DFT results

With r2SCAN, we obtain for intermetallic Fe3Pt5Co2 (space group P2/m) a mean distance from Co to its 12 nearest neighbours of 2.680 Å.